Computed values

With RPBE//rev-vdW-DF2, we obtain for the reaction Ru(Me-amd)2(CO)2* → Ru(CH3NC(CH3)NCH2)(Me-amd)(CO)2* + H* on Ru(0001) precovered with 5.0 H per nm² (1.59 nm² cell, Me-amd: N,N'-dimethylacetamidinate) (remark: the search may have missed a lower arrangement of the layer) an activation barrier relative to the adsorbed reactant of 0.69 eV, an apparent activation barrier, referenced to the gas-phase reactant of 0.60 eV and a change in transition-state energy from the clean surface, with both energies relative to the gas of 0.12 eV.